DFT results

HSE06 hybrid DFT predicts that BaCdFeH6 [F-43m, cubic] has a calculated lowest direct bandgap of 3.022 eV.